First-principles data

Task: estimate the DFT (PBEsol) result for V2IrB (space group Cmcm).
Answer: compression modulus 274 GPa

Task: estimate the r2SCAN meta-GGA result for LuScFe8B2 (space group P6/mmm).
Answer: compression modulus 162 GPa

Task: estimate the r2SCAN meta-GGA result for Ti12Mn12C5 (space group F-43m).
Answer: compression modulus 96 GPa

Task: estimate the DFT (PBEsol) result for Y2FeRuC2 (space group P4_2/mcm).
Answer: compression modulus 149 GPa

Task: estimate the r2SCAN meta-GGA result for YCoSn (space group P4/nmm).
Answer: compression modulus 76 GPa

Task: estimate the r2SCAN meta-GGA result for TcMn2Os (space group P4/mmm).
Answer: compression modulus 213 GPa

Q: What does r2SCAN+U give for ZnMn3O4 (space group P-43m)?
A: The compression modulus is 125 GPa.

Q: What does r2SCAN+rVV10 give for CrGeV2O6 (space group R3)?
A: The compression modulus is 228 GPa.

Q: What does r2SCAN meta-GGA give for ordered Fe3Ge0.5Si0.5 (space group P4/mmm)?
A: The compression modulus is 153 GPa.

Q: What does r2SCAN+rVV10 give for Sr2ScO3Cl (space group P-42_1m)?
A: The compression modulus is 84 GPa.

Q: What does r2SCAN+rVV10 give for RbMnAs (space group P4/nmm)?
A: The compression modulus is 28 GPa.

Task: estimate the r2SCAN+rVV10 result for Pt2Sn (space group I4/mmm).
Answer: compression modulus 178 GPa

Task: estimate the r2SCAN meta-GGA result for B3C3N2 (space group P-4m2).
Answer: compression modulus 378 GPa

Q: What does r2SCAN+rVV10 give for Co4Pd (space group R-3m)?
A: The compression modulus is 213 GPa.

Q: What does r2SCAN meta-GGA give for Zr2Mn3Fe (space group Ama2)?
A: The compression modulus is 85 GPa.

Q: What does r2SCAN meta-GGA give for W3Al8 (space group C2/m)?
A: The compression modulus is 164 GPa.

Q: What does r2SCAN meta-GGA give for Th2ReOs7B8 (space group P1)?
A: The compression modulus is 285 GPa.

Task: estimate the r2SCAN meta-GGA result for MnAl2Si (space group P4_2/mnm).
Answer: compression modulus 131 GPa

Task: estimate the r2SCAN meta-GGA result for Y3CoFe3O10 (space group C2/m).
Answer: compression modulus 162 GPa

Q: What does r2SCAN+rVV10 give for Sc2SeS2 (space group Fddd)?
A: The compression modulus is 62 GPa.

Q: What does r2SCAN meta-GGA give for Ba3Sr6La6Al6Re4O35 (space group C2/m)?
A: The compression modulus is 165 GPa.

Task: estimate the r2SCAN meta-GGA result for BaMnPd6 (space group Fm-3m).
Answer: compression modulus 114 GPa

Task: estimate the r2SCAN+rVV10 result for InSn3Sb (space group Imm2).
Answer: compression modulus 45 GPa

Q: What does r2SCAN meta-GGA give for La5CoGa2 (space group Pbam)?
A: The compression modulus is 43 GPa.

Task: estimate the r2SCAN+U result for Co7TaO12 (space group P1).
Answer: compression modulus 200 GPa

Task: estimate the r2SCAN+U result for titanium sesquioxide (Ti2O3) (space group Immm).
Answer: compression modulus 186 GPa
As measured, Ti2O3 (R-3c) has a bulk modulus of 207.6 GPa (adiabatic).

Task: estimate the r2SCAN+rVV10 result for BaNdAgTe3 (space group Cmcm).
Answer: compression modulus 39 GPa

Task: estimate the r2SCAN+rVV10 result for (NH4)4P4O12 (space group Cmce).
Answer: compression modulus 34 GPa

Task: estimate the r2SCAN meta-GGA result for TiTa3N4 (space group Pm-3m).
Answer: compression modulus 341 GPa

Task: estimate the r2SCAN+rVV10 result for Sc2Bi (space group P4/nmm).
Answer: compression modulus 71 GPa

Task: estimate the r2SCAN meta-GGA result for Li2Pt5Al (space group Immm).
Answer: compression modulus 187 GPa

Q: What does r2SCAN+U give for K5Fe7O13 (space group F23)?
A: The compression modulus is 33 GPa.